Calculated properties

At the r²SCAN molecular dynamics level, the recoil ejection of SiCl from the surface of H-passivated Si(111) (one H per top-layer Si) after substitution of Cl for H at 2.6 nm⁻² (recoil: 9.603 eV to whole SiCl, direction: outward normal, Si-Si bonds to surface: 3, depth of group's Si below highest atom: 2.08 Å, cell: 1.15 nm², temperature: 0 K, one trajectory) shows a sum of the sphere-projected local magnetic moments on the SiCl at 124.17 fs of 0.29 μ_B.